Computed values

crystal & symmetry & case & functional & result & experiment \\
\hline
MnSc2O4 & Fd-3m & - & r2SCAN+U & shear modulus 68 GPa; E-modulus 179 GPa & - \\
Hf2Ni5N & Pmmm & - & r2SCAN meta-GGA & D_calc 11.20 g cm⁻³; E_compound − E_competing phases 237 meV atom⁻¹; cohesive energy per atom 5.60 eV atom⁻¹; density of states at the Fermi energy 0.67 per eV per atom & - \\
alpha-NiS & P6_3/mmc & transition: Néel & r2SCAN fit to orders, Monte Carlo & Néel temperature from energy mapping 937 K & Néel temperature 263 K (hexagonal) \\
ThMnAl & Imma & (101) surface & r2SCAN meta-GGA & E_surf 1.61 J/m² & - \\